rhombohedral alite (Ca₃SiO₅), p-type carriers
functional: HSE06 + spin-orbit coupling
Seebeck coefficient at 300 K (doping 1e+18 per cm³): 693 μV/K
Seebeck coefficient at 300 K (doping 1e+19 per cm³): 495 μV/K
Seebeck coefficient at 300 K (doping 1e+20 per cm³): 298 μV/K
Seebeck coefficient at 300 K (doping 1e+21 per cm³): 109 μV/K